First-principles data

compound  symmetry  system  theory  remark  result
*SiCl₃N(C(CH₃)(NCH₃))(CH₃) → *SiCl₂N(C(CH₃)(NCH₃))(CH₃) + *Cl on CoSi(100) (Co/Si-term.)  -  -  r²SCAN+rVV10//rev-vdW-DF2  the same calculation in rev-vdW-DF2 missed its lab check; a lower, chelated state may have been missed; DFT didn't follow the whole path; the slab's lower magnetic state isn't used  activation energy from the adsorbed reactant 0.25 eV
c-silicon  -  Au interstitial, in its lowest form at each charge  DFT-HSE06  -  relaxation volume at charge +1, Fermi level at the top of the valence band 18.4 Å^3; relaxation volume for q = +1, EF at the CBM 15.5 Å^3; strain derivative of the defect formation energy, dE_f/dε, for biaxial tension in the (001) plane, q = +1, EF at the VBM -141 meV/%; minimum ∂E_form/∂ε over orientations, uniaxial tension along [110] with lateral relaxation, charge state +1, Fermi level at Ev -78 meV/%; max ∂E_form/∂ε for [110] uniaxial stress, tension positive, maximum taken over orientations, charge state q = +1, εF = VBM -54 meV/%
interstitial C at the metastable form of the coincidence interface of C54 TiSi2(001) with N-terminated wurtzite AlN(000-1)  -  one solute atom per 0.79 nm², matched at 4:9 surface cells, rotated by 0.1°, AlN strained by 2.5% and 1.9%, with a the shortest axis and c the longest  DFT-r2SCAN  this method missed its lab check; an idealized interface, with no sites tried inside the AlN; the clean interface may be only metastable; the fracture surfaces are metastable; may not be fully relaxed; the conductor would break within itself first; includes a transfer of charge that parted faces wouldn't have  Rice-Wang change in work of separation per solute atom, solute on the AlN fracture surface (negative if embrittling) -0.88 eV; ΔW_sep (solute on the AlN fracture surface) -0.18 J m⁻²
bare, unpassivated amorphous InGaZnO₄  -  C atom (bonded to 3 H and C; one of 2 alike) of intact adsorbed ZnEt2, coverage 0.86 per nm²  r²SCAN ΔSCF on r²SCAN+rVV10 geometries  not checked against measurements; one small patch, and a learned potential made the glass; at best metastable, as a reacted form is lower  core-level C 1s binding-energy shift (relative to C bonded to 3 H and C in gaseous ZnEt2) -0.22 eV; initial-state part of the C 1s shift (relative to C bonded to 3 H and C in gaseous ZnEt2) 1.10 eV; final-state (screening) part of the C 1s shift (relative to C bonded to 3 H and C in gaseous ZnEt2) -1.32 eV
wurtzite aluminum nitride  P6₃mc, #186  complex formed by Zn incorporated on the Al sublattice and a N vacancy defect, in its lowest form at each charge  DFT-r2SCAN  not checked against measurements  (+2/+1) CTL above the VBM 0.76 eV; pressure coefficient of ε(+2/+1) − EV -30 meV/GPa; ∂(E_CBM − ε(+2/+1))/∂P 72 meV/GPa
substitutional defect Sn_Mo in an unsupported 2H-MoS₂ sheet one monolayer thick  -  -  DFT-HSE06  such sites, shapes and spins missed their lab check  nearest-neighbor Sn–S distance in charge state +1 2.53 Å; q_Bader(Sn), charge state +1 1.62 e; nearest-neighbor Sn–S distance in charge state 0 2.50 Å; q_Bader(Sn), charge state 0 1.65 e; total spin magnetization for charge state -1 1 μ_B; nearest-neighbor Sn–S distance in charge state -1 2.48 Å
polar orthorhombic (Pca2_1) ZrO₂, Y on 6.25% of cation sites, Ge on 3.12% of cation sites, compensating O vacancies on 1.56% of O sites  -  stress-free, one quasi-random Zr29Y2GeO63 cell, single domain, axis 1 the long one and 3 along the polarization as counted from fluorite  DFT (LDA)  not checked against measurements  stiffness coefficient C11 344 GPa; stiffness coefficient C22 389 GPa; stiffness coefficient C33 378 GPa; stiffness coefficient C23 134 GPa; stiffness coefficient C13 118 GPa; stiffness coefficient C12 149 GPa
hydrogen loss from adsorbed Si₃H₈ (Si₃H₈* → SiH₃SiH₂SiH₂* + H*) on the Ni/Si-terminated NiSi(010) slab with bulk axes b < a < c  -  -  harmonic transition-state theory on r²SCAN+rVV10//rev-vdW-DF2  the same calculation in rev-vdW-DF2 missed its lab check on barriers; the barrier may be too low, as DFT didn't follow the whole path  log10(k_rev/s⁻¹) at 300 °C, per site at unit coverages 5.1; log10 of the fraction of gas-phase collisions with the surface that lead to reaction at 300 °C 0.0